r2SCAN+rVV10 gives a free-standing (101) film of 8 cation layers cut from polar orthorhombic (Pca21) HfO2 (polar axis c, with 5 H2O taken up on each face per 36 Å² cell) (remark: not checked against measurements; it may have no barrier to the lower form; only metastable) a cation interlayer distance d_7,8, counted from the positive polar face of 1.860 Å.
r2SCAN+rVV10 gives a free-standing (101) film of 8 cation layers cut from polar orthorhombic (Pca21) Hf0.5Zr0.5O2 (polar axis c, Hf and Zr in alternate planes, 1×2 cell, with 1 × (OH⁻ added on the positive face and H⁺ added on the negative face) per 74 Å² cell) (remark: not checked against measurements) a cation interlayer distance d_7,8, counted from the positive polar face of 1.628 Å.
r2SCAN+rVV10 predicts that an unsupported (011) nanosheet comprising 8 cationic layers of orthorhombic Pca21-ZrO2 (polarization along c, H2O adsorbed on both sides, 1 per side per 38 Å² surface cell) (remark: not checked against measurements; it may have no barrier to the lower form; only metastable) has a cation interlayer distance d_7,8, counted from the positive polar face of 1.595 Å.